| Crystal | Functional | Formation energy [eV/atom] |
|---|---|---|
| diyttrium carbide electride | r2SCAN+rVV10 | -0.43 |